VInO$_{4}$-V, (100) plane strained biaxially by -1% by DFT (PBEsol) -> orientationally averaged effective hole mass (harmonic average) 1.140 m_0, elastic strain energy 1.857 meV/atom, mean in-plane stress (negative in compression) -2.454 GPa
ordered Cs$_{0.5}$K$_{0.5}$ZnSb [P$\bar{3}$m1] by DFT (PBEsol) -> orientationally averaged effective hole mass (harmonic average) 0.085 m_0, VRH shear modulus G 18.74 GPa, isotropic Young's modulus in the Voigt–Reuss–Hill (VRH) scheme 45.74 GPa, elastic constant C$_{11}$ 79.51 GPa, elastic constant C$_{12}$ 24.83 GPa